When the (0001) Ra3Sb2O8 surface (No. 166) is calculated with r²SCAN, the specific surface energy is 0.54 J/m^2.
We ran r2SCAN+U on nickel arsenate (Ni3(AsO4)2) (No. 64) and found that its mass density is 5.52 g/cm^3 and its signed distance to the hull of all other phases (positive above) is -25 meV per atom. Experimentally, Ni3(AsO4)2 (xanthiosite, P21/c) has a density of 5.388 g/cm³ (calculated from X-ray cell).
When a dilute Os dopant in Ir2B (No. 194) is calculated with r²SCAN, the dissolution energy of osmium is 0.33 eV, the Os solution enthalpy at saturation is 0.47 eV and the Os solute misfit volume ΔV is -0.4 Å3.
We ran r²SCAN on the (112) Y2Rh2Zn surface (No. 71) and found that its work function φ is 3.45 eV.
We ran r²SCAN on Dy2MgTiO6 (No. 14) and found that its formation energy from the elements is -3.62 eV atom⁻¹.
We ran r2SCAN+rVV10 on the (11-22) EuGe2-type calcium disilicide surface (No. 164) and found that its work function φ is 3.50 eV.
We ran r2SCAN+rVV10 on the (101) In4Sb2Se9 surface (No. 11) and found that its E_vac − E_VBM is 5.34 eV.
We ran r²SCAN on zirconium ruthenium phosphide (ZrRuP) (No. 62) and found that its mass density is 8.10 g/cm^3, its signed distance to the hull of all other phases (positive above) is -139 meV per atom, its cohesive energy of the solid is 6.34 eV atom⁻¹ and its N(EF) is 0.60 per eV per atom.
When manganese fluorosilicate (MnSiF6) (No. 148) is calculated with HSE06, the calculated Eg^dir is 6.87 eV, the mass density is 3.17 g/cm^3 and the signed distance to the hull of all other phases (positive above) is -36 meV per atom.
When ZrV2O6 (No. 8) is calculated with r2SCAN+U, the mass density is 4.72 g/cm^3 and the signed distance to the hull of all other phases (positive above) is 63 meV per atom.
When the (001) BaMg6Si2 surface (No. 12) is calculated with r²SCAN, the specific surface energy is 0.69 J/m^2.
We ran HSE06 on Ag26CrF27 (Fm-3m) and found that its calculated band gap Eg is 0.00 eV.
When AgCuCdSiSe4 (No. 7) is calculated with r²SCAN, the magnetic moment per atom is 0.00 Bohr magnetons per atom.
When Ti4TaIr (No. 12) is calculated with r²SCAN, the magnetic moment per atom is 0.00 Bohr magnetons per atom.
We ran HSE06 on Sr2La2MgTi3O12 (No. 1) and found that its calculated band gap Eg is 3.79 eV.
We ran r2SCAN+rVV10 on the (011) surface of NaTeF5 (Pnma) and found that its E_vac − E_VBM is 7.75 eV.